First-principles data

Crystal & Space group & Case & Method & Remark & Surface energy per unit area [J/m²] & lab value \\
\hline
(101)-oriented ordered Ba$_{0.8}$Sr$_{0.2}$Zn surface & P4/mmm & 11.6 Å thick film & DFT-r2SCAN & - & 0.64 & - \\
(110)-oriented Hf$_{5}$NbFe$_{4}$ surface & P4/mmm & 8.8 Å thick film & DFT-r2SCAN & - & 2.39 & - \\
(110)-oriented Ti$_{3}$Ni$_{2}$ surface & P4/mmm & 8.4 Å thick film & DFT-r2SCAN & - & 1.71 & - \\
(001)-oriented Mg$_{2}$GeSi$_{2}$O$_{8}$ surface & C2/m & 22.9 Å thick film & DFT-r2SCAN & - & 1.73 & - \\
(100)-oriented BaPt$_{4}$Si$_{4}$ surface & I4/m & 4.2 Å thick film & BLYP & doubtful: it includes the strain energy of another functional's geometry & 0.79 & - \\
(100)-oriented SrRuPF surface & P4/nmm & 6.0 Å thick film & r2SCAN+SOC & doubtful: it includes the strain energy of another functional's geometry & 1.35 & - \\
Fe5O8 & C2/m & (110) surface, 9.5 Å film & DFT-PBEsol & - & 1.13 & - \\
(10-10)-oriented Pb$_{2}$CdSe$_{3}$ surface & P-3m1 & 3.6 Å thick film & DFT-HSE06 & - & 0.36 & - \\
(100)-oriented Au$_{6}$In$_{2}$Sn surface & C2/m & 4.3 Å thick film & DFT-HSE06 & doubtful: it includes the strain energy of another functional's geometry & 0.66 & - \\
TlF & Pmmn & (010) surface, 13.3 Å film & SevenNet-0 (machine-learned potential) & - & 0.16 & - \\
(10-10)-oriented Pt surface & P6$_{3}$/mmc & 9.5 Å thick film & MEAM (force field) & - & 1.59 & Pt (Fm-3m): mean surface energy 2.28 J/m² (solid at melting point) \\
(010)-oriented Ca$_{3}$Zn$_{2}$Ge$_{4}$ surface & C2/m & 8.4 Å thick film & DFT-r2SCAN & - & 0.86 & - \\
(010)-oriented ordered Hg$_{0.4}$Zn$_{0.6}$S$_{0.4}$Te$_{0.6}$ surface & Imm2 & 4.2 Å thick film & PET-OMat-S+D3(BJ) (machine-learned potential) & - & 0.33 & - \\
(100)-oriented HfGeO$_{4}$ surface & P-42$_{1}$m & 6.9 Å thick film & WC & doubtful: it includes the strain energy of another functional's geometry & 1.24 & - \\
(101)-oriented Sr$_{3}$Ga$_{2}$O$_{6}$ surface & I4/mmm & 7.6 Å thick film & vdW-DF2 & doubtful: it includes the strain energy of another functional's geometry & 0.80 & - \\
(010)-oriented Rb$_{2}$SnZn$_{2}$Te$_{4}$ surface & C2/m & 6.7 Å thick film & DFT-PBEsol & - & 0.33 & - \\
(101)-oriented Cs$_{2}$SnBr$_{4}$I$_{2}$ surface & I4/mmm & 12.8 Å thick film & vdW-DF3-opt1 & doubtful: it includes the strain energy of another functional's geometry & 0.14 & - \\
CaSn2Bi2 & R-3m & (10-11) surface, 11.6 Å film & PET-OMAD-S (machine-learned potential) & - & 0.78 & - \\
(101)-oriented Ta$_{5}$VMo$_{4}$ surface & P4/mmm & 9.4 Å thick film & DFT-PBEsol & - & 3.46 & - \\
LaRu2GeN & Cmcm & (100) surface, 5.9 Å film & DFT-PBEsol & - & 1.88 & - \\
(100)-oriented YbCu$_{2}$Si$_{2}$ surface & I4/mmm & 7.8 Å thick film & DFT (LDA) & doubtful: it includes the strain energy of another functional's geometry & 1.60 & - \\
(010)-oriented ordered Hg$_{0.4}$Zn$_{0.6}$Se$_{0.8}$Te$_{0.2}$ surface & R3m & 8.4 Å thick film & Stillinger-Weber (force field) & - & 0.68 & - \\
Ni3Si4 & R-3m & (10-11) surface, 9.3 Å film & DFT (LDA) & doubtful: it includes the strain energy of another functional's geometry & 1.67 & - \\
YCoRuGe2 & I-4m2 & (100) surface, 6.1 Å film & rev-vdW-DF2 & doubtful: it includes the strain energy of another functional's geometry & 2.07 & - \\
(100)-oriented ordered Cd$_{0.2}$Zn$_{0.8}$S surface & Imm2 & 7.7 Å thick film & DFT (LDA) & doubtful: it includes the strain energy of another functional's geometry & 0.68 & - \\
(010)-oriented YScIn$_{2}$N$_{4}$ surface & P2$_{1}$/m & 5.0 Å thick film & HISS & doubtful: it includes the strain energy of another functional's geometry & 2.25 & - \\
HfPt2 & I4/mmm & (110) surface, 12.1 Å film & DFT-HSE06 & doubtful: it includes the strain energy of another functional's geometry & 1.48 & - \\
InGaS2 & C2/c & (010) surface, 11.9 Å film & DFT-PBEsol & - & 0.24 & - \\
(010)-oriented BaCuCrTe$_{3}$ surface & P2$_{1}$/m & 4.2 Å thick film & DFT-r2SCAN & - & 0.33 & - \\
(001)-oriented orthorhombic perovskite NaOsO$_{3}$ surface & - & 10.6 Å thick film & vdW-DF & doubtful: it includes the strain energy of another functional's geometry & 1.10 & - \\
(11-20)-oriented CsCrSe$_{2}$ surface & R-3m & 5.8 Å thick film & HISS & doubtful: it includes the strain energy of another functional's geometry & 0.43 & - \\
(010)-oriented WHg$_{2}$TlF$_{6}$ surface & Immm & 7.8 Å thick film & PET-MAD-S 1.6 (machine-learned potential) & - & 0.08 & - \\